First-principles data

1. CuMn5Te8 (space group F-43m): r²SCAN+rVV10 atomic volume 27 Å^3/atom